According to r2SCAN, TiTaO$_{4}$ in No. 119 has a near-Fermi-level density of states (DOS, window half-width ≈ 0.2 eV) of 0.380 states/eV per atom, a spin polarization around the Fermi energy of 82.39 % and a largest atomic spin magnetic moment of 0.681 Bohr magnetons.
At the PBEsol level, PtRhNi in No. 156 shows a near-Fermi-level density of states (DOS, window half-width ≈ 0.2 eV) of 1.562 states/eV per atom, a spin polarization around the Fermi energy of -27.91 % and a largest atomic spin magnetic moment of 0.900 Bohr magnetons.
According to WC, SrAlB2O6 in R-3 has a near-Fermi-level density of states (DOS, window half-width ≈ 0.2 eV) of 0.770 states/eV per atom.
At the SCAN level, Sc2AsSb in R-3m shows a near-Fermi-level density of states (DOS, window half-width ≈ 0.2 eV) of 0.160 states/eV per atom and an average electron speed at the Fermi level of 6.708 10⁵ m/s.
According to PBEsol, Ce$_{2}$AgAuSn$_{2}$ in No. 156 (remark: doubtful) has a near-Fermi-level density of states (DOS, window half-width ≈ 0.2 eV) of 2.453 states/eV per atom.
According to r2SCAN, Pb4HgSTe4 in I4mm has a near-Fermi-level density of states (DOS, window half-width ≈ 0.2 eV) of 0.324 states/eV per atom.
At the PBEsol level, ordered Mo$_{0.5}$W$_{0.5}$Co$_{2}$Ni in No. 65 shows a near-Fermi-level density of states (DOS, window half-width ≈ 0.2 eV) of 1.203 states/eV per atom.
At the vdW-DF level, YAg$_{2}$Ga$_{2}$ in No. 139 shows a near-Fermi-level density of states (DOS, window half-width ≈ 0.2 eV) of 0.527 states/eV per atom.
At the PBEsol level, ZrIr$_{7}$ in No. 225 shows a near-Fermi-level density of states (DOS, window half-width ≈ 0.2 eV) of 0.736 states/eV per atom.
According to PBEsol, Fe3Ge2 in R-3m (spins up-up-down) has a near-Fermi-level density of states (DOS, window half-width ≈ 0.2 eV) of 1.333 states/eV per atom.
At the LDA level, Au$_{6}$Si in No. 166 shows a near-Fermi-level density of states (DOS, window half-width ≈ 0.2 eV) of 0.286 states/eV per atom.
According to LDA, AuBiOSe in No. 129 has a near-Fermi-level density of states (DOS, window half-width ≈ 0.2 eV) of 0.131 states/eV per atom.
At the PBEsol level, Ba$_{2}$C$_{2}$Cl in No. 15 shows a near-Fermi-level density of states (DOS, window half-width ≈ 0.2 eV) of 0.359 states/eV per atom.
At the PBEsol level, ZrPdSi in No. 186 shows a near-Fermi-level density of states (DOS, window half-width ≈ 0.2 eV) of 0.280 states/eV per atom.
At the r²SCAN+SOC level, A15 Cr$_{3}$Rh (+1% biaxial strain in the (001) plane) shows a near-Fermi-level density of states (DOS, window half-width ≈ 0.2 eV) of 1.520 states/eV per atom, a strain energy of 3.895 meV/atom and a mean in-plane stress (negative in compression) of 4.999 GPa.
According to PBEsol, YAu$_{4}$Mg$_{2}$ in No. 139 has a near-Fermi-level density of states (DOS, window half-width ≈ 0.2 eV) of 0.447 states/eV per atom.